First-principles data

LDA predicts that cubic HfPd2Li [#225] has a formation energy of -0.64 eV per atom.
r²SCAN gives rhombohedral CaCN2 [#166] (pressure: 5 GPa) a calculated smallest direct gap of 4.734 eV.